Computed values

When ZnAl$_{2}$GeN$_{4}$ [Pm, no. 6] is calculated with PBEsol, the lowest q = 0 optical phonon frequency ν$_{opt}$ (minus sign if imaginary) is 136.3 1/cm, the ε$_{∞}$ (isotropic average) is 5.383 and the polarization-averaged long-wavelength refractive index is 2.320.